Calculated properties

Q: What does RPBE//r²SCAN+rVV10 give for the etch step *ZrF4 + HCl(g) → *ZrF4-Cl + H (on 1 O), where Cl is shared with Zr (HCl splitting its H-Cl bond) on fluorinated monoclinic ZrO2(-111) carrying 18.0 F per square nanometre (Zr site with starting neighbours O 1.97, O 1.99, O 2.24, F 2.02, F 2.07, F 2.16, F 2.36 Å, cell area 1.33 nm²) (remark: not checked against measurements; the product is barely a minimum; the surface is metastable, as it has a lower form)?
A: The E_rxn (product minus isolated reactants) is 2.26 eV.

Q: What does r²SCAN+rVV10 give for the band of the Si-O stretch of OH bonded to Si (mixed with the motion of the slab's own bonds; 4 modes per cell) at the reacting site after the step O-HfCl3* + glycol → O-HfCl2(OCH2CH2OH)* + HCl (earlier: HfCl4 binds at O-H and loses Cl as HCl) on (101)-oriented alpha-cristobalite SiO2 with 4.9 Q3 Si-OH surface sites per nm² (cell area 1.6 nm²) (remark: not checked against measurements; the product may have lower forms)?
A: The IR band intensity per simulation cell (electric field along the surface normal) is 80 km/mol.

Q: What does HSE06 ΔSCF on r²SCAN+rVV10 geometries give for a Cl atom (bonded to Cu of the surface) of reacted SiCl4 (split into Cl3Si (on Cu and O) and Cl (on Cu)) on bare Cu2O (111) substrate (surface coverage 0.81 nm⁻²) (remark: not checked against measurements; another termination may be more stable; the surface is metastable, as it has a lower form; includes a rearrangement of the slab; other products may be lower)?
A: The ΔBE(Cl 2p3/2) vs. Cl bonded to Si in SiCl4(g) is -3.67 eV.

Task: estimate the DD-PBE0 on HSE06 geometries result for the C_N–O_N complex in sinoite (Si2N2O) (charge +1, spin 1/2, about C1 symmetry, nucleus: Si with 1 O at 1.62 Å, 2 N at 1.71 to 1.73 Å and 1 C at 1.82 Å, 1.82 Å from the atom with the most spin).
Answer: net spin within the atom's Voronoi cell 0.013 electrons

Task: estimate the BEEF-vdW on rescaled rev-vdW-DF2 geometries result for F absorbed interstitially below the stepped Mo(321) surface (least tightly bound of 6 adsorbed F per cell (10.8 per nm²), incorporated at its most favorable site up to 2.15 Å into the slab, with the others kept on the surface) (remark: the same calculation in rev-vdW-DF2 missed its lab check on pure metals).
Answer: ΔE relative to on-surface F 4.75 eV

Q: What does binary-encounter-Bethe (BEB) theory on Hartree-Fock orbitals with an ωB97M-V threshold give for gaseous P(NH2)(OtBu)2 (name: aminobis(tert-butoxy)phosphine) (remark: not checked against measurements)?
A: The electron energy E_max at peak ionization cross section is 79 eV.

Q: What does HSE06 give for Ca on Mo's site in 2H-MoSe2 (P63/mmc)?
A: The nearest-neighbour distance dNN of Ca (neighbour: Se), charge 0 is 2.70 angstrom, the magnitude of the Ca displacement from its lattice site for defect charge 0 is 0.01 angstrom, the nearest-neighbour distance dNN of Ca (neighbour: Se), charge -1 is 2.70 angstrom, the magnitude of the Ca displacement from its lattice site for defect charge -1 is 0.01 angstrom, the nearest-neighbour distance dNN of Ca (neighbour: Se), charge -2 is 2.70 angstrom and the magnitude of the Ca displacement from its lattice site for defect charge -2 is 0.03 angstrom.

Task: estimate the r²SCAN ΔSCF on HSE06 geometries result for an O atom (bonded to 2 Si at 1.59 to 1.70 Å with an angle of 161°; 2.4 Å from the defect's centre; 0.4 Å into the Si0.75Ge0.25 from the interface) at a Ge vacancy (charge 0; 2.1 Å into the Si0.75Ge0.25 from the interface) in a stack of SiO2/Si0.75Ge0.25(001) stack with the Si0.75Ge0.25 coherently strained to silicon (remark: atoms' shifts narrowly missed their lab check; one small model of the interface; the alloy is an ordered stand-in; includes this model's interface dipole).
Answer: O 1s core-level shift with respect to the mean binding energy in the interior of a-SiO2 without the defect -1.78 eV

Q: What does harmonic transition-state theory on optB88-vdW//rev-vdW-DF2 give for the reaction BH3* → BH2* + H* on Ir(211) precovered with 3.7 B per nm² (1.09 nm² cell) (remark: the same calculation in rev-vdW-DF2 missed its lab check on clean surfaces' barriers; no saddle was found on the path)?
A: The reactive sticking coefficient at 300 °C (log10) is 0.0.

Task: estimate the r2SCAN result for an O atom (bonded to 2 Ga and 1 Zn at 1.82 to 1.87 Å) in amorphous indium gallium zinc oxide with an atomic ratio of In:Ga:Zn = 1:4:1 (pristine structure from quench run 5) (remark: such values missed their lab check; a learned potential made the glass).
Answer: C_Q(¹⁷O) 5.57 MHz and η (EFG) 0.59

Task: estimate the detailed balance with unit sticking on r²SCAN+rVV10//rev-vdW-DF2 result for adsorbed SiCl3CH3 on Si/Ti-terminated Ti5Si3(0001) (remark: the same calculation in rev-vdW-DF2 missed its lab check on binding energies; run without spin, with rev-vdW-DF2's change with spin added; the program warned about an electronic state).
Answer: log₁₀ of the desorption rate coefficient in s⁻¹ at 200 °C 5.8, log₁₀ of the desorption rate coefficient in s⁻¹ at 300 °C 7.7 and log₁₀ of the desorption rate coefficient in s⁻¹ at 400 °C 8.9

Q: What does r²SCAN+rVV10 give for the band of the umbrella of CH3 bonded to Si (3 modes per cell) at the reacting site after the step SiMe3(NMe2) → SiMe3* + NMe2* on Ru(0001) with 0.25 ML of O in hcp hollows, (2×2) (cell area 1.0 nm²) (remark: such values missed their lab check in r2SCAN+rVV10; the product may have lower forms)?
A: The mean harmonic wavenumber weighted by IR intensity is 1264 cm-1 and the harmonic frequency ω of the deuterated analog (D for H) is 999 cm-1.

Task: estimate the HSE06 on r²SCAN geometries result for an O atom (bonded to 3 Ga; 2.43 Å from the defect) at an O vacancy with one H 2.6 Å away (charge -1; as H on metal; the missing O was bonded to 4 Ga; the metals nearest to the vacant site are Ga at 1.5 Å, Ga at 1.8 Å, Ga at 2.3 Å, Ga at 2.3 Å and Ga at 3.3 Å) in amorphous form of Ga2O3 (remark: such values missed their lab check; a learned potential made the glass; metals trap two of the electrons).
Answer: C_Q(¹⁷O) 4.51 MHz

Task: estimate the HSE06 at r²SCAN's lattice result for the Zn_Ga–F_i complex in GaN (charge -1, Cs symmetry, local vibrational mode: the highest of 6, mostly of atoms other than the defect's F) (remark: may lie within the host's longitudinal optical band).
Answer: harm. freq. 772 cm-1

Task: estimate the DD-r²SCAN result for Sr on Al's site in wurtzite AlN (P63mc) (net spin 3 μB at charge +2 and 2 μB at charge +1, in a metastable form at charge +1) (remark: the spin is unsure; such values missed their lab check).
Answer: relaxation energy in charge state +2, from the equilibrium geometry of charge state +1 0.84 eV, Huang–Rhys factor on the q = +2 potential energy surface, starting from the q = +1 structure 18, effective harmonic phonon energy of the q = +2 potential energy curve in the +2/+1 configuration coordinate diagram 38 meV, relaxation energy in charge state +1, from the equilibrium geometry of charge state +2 0.83 eV, Huang–Rhys factor on the q = +1 potential energy surface, starting from the q = +2 structure 17 and effective harmonic phonon energy of the q = +1 potential energy curve in the +2/+1 configuration coordinate diagram 40 meV

Task: estimate the r²SCAN+rVV10 result for a vertical heterostructure of one SnSe2 monolayer on one polar α-In2Se3-type Al2Se3 monolayer (1×1/1×1 stacking, polar layer strained to match, polarization pointing toward SnSe2 on its tetrahedral side) (remark: not checked against measurements; rough, as the gap is nearly or fully closed).
Answer: interlayer E_bind 15.26 meV Å⁻², distance from the top atomic plane of the lower layer to the bottom atomic plane of the upper layer 3.240 angstrom, V(top vacuum) − V(bottom vacuum) 1.740 V and Δne (polar layer → SnSe2) 4.36 ×10¹² cm⁻²

Task: estimate the BEEF-vdW on rev-vdW-DF2 geometries result for an ordered monolayer of the phosphonic acid C12H11O3P (R-PO(OH)2 → RPO3H* + ½ H2, R = biphenyl-4-yl) on pristine (111) facet of Ag (Γ = 4.63 molecules nm⁻², 2/cell) (remark: this kind of calculation missed its lab check; such changes were mostly too negative).
Answer: Φ_coated − Φ_uncoated -0.69 eV

Task: estimate the HSE06-D3(BJ)//r²SCAN+rVV10 result for the etch step *ZnF + HF(g) → *ZnF-F + H (on 1 O), where F is shared with Zn and Zn (HF splitting its H-F bond) on wurtzite ZnO(10-10) fluorinated to 11.9 F nm⁻² (one Zn whose initial neighbour distances are O 1.88, O 1.93, O 1.99, F 2.05 Å, in a 1.34 nm² cell) (remark: not checked against measurements; a higher saddle may lie on the way; the saddle covers only a later part of the step; the saddle covers only part of the step; the surface is metastable, as it has a lower form).
Answer: ΔE‡_rev 0.14 eV

Task: estimate the HSE06 on r²SCAN geometries result for an O atom (bonded to 2 In and 2 Zn; to 2 In and 1 Zn without the defect; 2.60 Å from the defect) at an O vacancy holding two H (charge 0; as one H on metal and a hydroxyl; the missing O was bonded to 3 In; nearest metals In at 2.0 Å, In at 2.2 Å, In at 2.3 Å, Zn at 3.0 Å and In at 3.2 Å) in amorphous form of InGaZnO4 (remark: such values missed their lab check; a learned potential made the glass; includes a lasting rearrangement of the glass).
Answer: C_Q(¹⁷O) 2.86 MHz

Q: What does transition-state theory on r²SCAN+rVV10 give for one triplet O2 molecule in amorphous HfO2 network (at one cell's bottleneck, in a ring of 4 Hf and 4 O atoms, centred 1.77 Å from the nearest atom of the undisturbed glass, closest contact O to O 2.09 Å) (remark: not checked against measurements; a learned potential made the glass; the search can miss sites where the gas takes an electron or reacts; for the intact gas, which may also react with the glass; the gas is partly an ion, which semilocal DFT favours; some of the gas's spin passes to the glass; a lower path may be missing; uncertain by an order of magnitude or more; a real film may be far more permeable)?
A: The common logarithm of that cell's permeation coefficient in mol/(m s Pa) for a dilute gas at 25 °C is -85.5, the common logarithm of that cell's permeation coefficient in mol/(m s Pa) for a dilute gas at 200 °C is -59.8 and the common logarithm of that cell's permeation coefficient in mol/(m s Pa) for a dilute gas at 400 °C is -46.7.

Q: What does harmonic transition-state theory on optB88-vdW//rev-vdW-DF2 give for the reaction Si2H6* + F* → SiH3SiH2* + HF* on Si/Ti-terminated C54-TiSi2(131) (axes a < b < c) (remark: the same calculation in rev-vdW-DF2 missed its lab check on barriers; an adsorbate has partly split)?
A: The log10 kb (s⁻¹ per site, unit coverages) at 300 °C is 3.6.

Q: What does rev-vdW-DF2//r²SCAN+rVV10 give for the reaction SiH2Cl* → SiH2* + Cl* (decomposition of an adsorbed fragment; the group's Cl moves to a surface Ge atom that is three or more bonds from its site, and its Si atom bonds to a surface Ge atom that is two bonds from its site) at the two atoms of one dimer (Ge-SiH2Cl and Sn-Cl) on otherwise clean Ge(001)-2×1 (2.56 nm² cell) (remark: not checked against measurements; the reference surface relaxed to a lower form)?
A: The reaction energy to the product at the most stable site found is 0.20 eV.

Q: What does TASK give for carbon substituted for silicon near the interface of SiO2 with the (11-20) face of 4H-SiC (4-coordinated site (all O) in amorphous SiO2, 2.1 Å away from interface 2) (remark: one site in one model; shallow levels aren't counted; includes a wider rearrangement of the stack; its rebonding leaves an atom further out short of a bond; involves a charge that breaks a bond of the interface's own; its depth differs with its charge)?
A: The equilibrium defect charge at EF − EV = 0, referenced to the 4H-SiC valence band is 2 e and the stable charge state for EF at the 4H-SiC conduction band minimum is -2 e.

Task: estimate the HSE06 result for the Be_Mo defect in 3R-MoS2 (remark: a lower state may be missing).
Answer: ZPL energy for hole capture by the -2 charge state 0.75 eV, relaxation energy E_rel (hole capture, initial charge -2) 0.01 eV, luminescence peak if a centre of charge -2 captures a hole radiatively 0.74 eV and emission linewidth at room temperature for hole capture by the -2 charge state 0.05 eV

Q: What does RPBE//rev-vdW-DF2 give for the elementary step SiH3Cl* → SiH2Cl* + H* on NiSi2(111) (Si termination) with CH2CHCH2 pre-adsorbed at 5.2 per nm² (surface cell area 1.15 nm²) (remark: the surface itself rearranges; the layer has a lower arrangement that the search missed; the layer rearranges into a higher form than its reference, and a lower one may exist; the search may have missed a lower arrangement of the layer)?
A: The Ea of the reverse step, with the products adsorbed apart as the reference is 2.15 eV.

Q: What does HSE06 on r²SCAN geometries give for a Ga atom (bonded to 4 O; 3.94 Å from the defect) at interstitial H (charge -1; as a hydroxyl; nearest metals Ga at 2.5 Å, Zn at 2.5 Å, Zn at 2.5 Å, Zn at 2.6 Å and Ga at 2.7 Å) in amorphous Ga-Zn oxide (Ga:Zn = 2:1) (remark: such values missed their lab check; a learned potential made the glass; metals trap two of the electrons; includes a lasting rearrangement of the glass)?
A: The C_Q(⁷¹Ga) is -23.4 MHz.

Q: What does rev-vdW-DF2 give for the reaction Rh(acac)(cod)* → Rh(acac)* + cod* on Rh(111) precovered with 4.5 C2H5 per nm² (1.57 nm² cell, acac: acetylacetonate, cod: 1,5-cyclooctadiene) (remark: this method missed its lab check on clean surfaces' barriers)?
A: The activation energy from the adsorbed reactant is 2.51 eV and the TS energy vs. gas-phase reactant is 1.74 eV.

Task: estimate the HSE06 result for H interstitial close to the Ge(001)/HfO2 interface (0.1 Å into the Ge from interface 2, the lower (001) face of Ge against HfO2, bonded to 1 O at charge +1, bonded to 1 O at charge -1) (remark: one site in one model; one charge is only metastable; includes a wider rearrangement of the stack; the H stays a proton, with its electrons on the stack's own atoms; its depth differs with its charge; this method missed its lab check).
Answer: (+1/-1) charge transition level above the a-HfO2 VBM 3.13 eV and separation between the amorphous HfO2 conduction-band edge and the +1/-1 trap level, EC − Et 2.42 eV

Q: What does LAK on r²SCAN geometries give for an O atom (bonded to 3 Ga and 1 Zn; 3.58 Å from the defect) at interstitial H (charge +1; as a hydroxyl; nearest metals Ga at 2.3 Å, In at 2.6 Å, Ga at 2.8 Å, Ga at 2.8 Å and Ga at 2.9 Å) in amorphous In-Ga-Zn oxide (In:Ga:Zn = 1:2:1) (remark: such values missed their lab check; a learned potential made the glass)?
A: The C_Q(¹⁷O) is 3.02 MHz.

Q: What does PBEsol give for the band of the rock of CH3 bonded to N (mixed with the rock of CH3 bonded to C; the 3rd highest in wavenumber of 3 such; 2 modes per cell) at the reacting site after the step Hf(NEtMe)4 → Hf(NEtMe)3* + NEtMe* on clean β-Si3N4(0001) surface (cell area 1.5 nm²) (remark: such values missed their lab check in r2SCAN+rVV10; the product may have lower forms)?
A: The mean harmonic wavenumber weighted by IR intensity is 1021 cm-1.

Q: What does rev-vdW-DF2 give for the band of the wag of BH2 bonded to two Si (one mode per cell) at the reacting site after the step BH3(g) → BH2* + H* (at neighbouring atoms of two dimers in one row (bare Si and bare Si)) on Si(001)-(2×1):H surface (termination intact outside the sites involved) (cell area 2.4 nm²) (remark: the product may have lower forms)?
A: The harm. freq. is 796 cm-1.

Q: What does HSE06 on r²SCAN geometries give for Ge (Fd-3m) with Cd on 1.56% of the Ge sites (6.8×10²⁰ cm⁻³) (periodic array of neutral dopants, at the undoped r2SCAN lattice, no spin-orbit coupling, conduction band edge taken at L) (remark: not checked against measurements)?
A: The valence band maximum relative to the Fermi level in the undoped crystal with the same hole density and a uniform neutralising background is 0.495 eV.